Computed values

Compound & System & Theory & Result \\
\hline
polar orthorhombic Hf$_{0.5}$Zr$_{0.5}$O$_{2}$ (space group 29) with cation-site La at 6.25% and compensating O vacancies on 1.56% of the O sublattice & (111) film at -2% biaxial strain, one quasi-random Hf15Zr15La2O63 cell & r2SCAN+rVV10 & effective coordination number of La 6.6; mean bond length of La 2.384 Å; effective coordination number of Hf 6.7; mean bond length of Hf 2.119 Å; effective coordination number of Zr 6.5; mean bond length of Zr 2.127 Å \\
ZrO$_{2}$:La (6.25 cat%) in the monoclinic P21/c phase with compensating V_O on 1.56% of sites & clamped to the polar phase's (111) plane at -3% biaxial strain, in its own lowest orientation, one quasi-random Zr30La2O63 cell & r2SCAN+rVV10 & effective coordination number of La 6.2; mean bond length of La 2.362 Å; effective coordination number of Zr 6.4; mean bond length of Zr 2.125 Å; effective coordination number of O 3.3; mean bond length of O 2.131 Å \\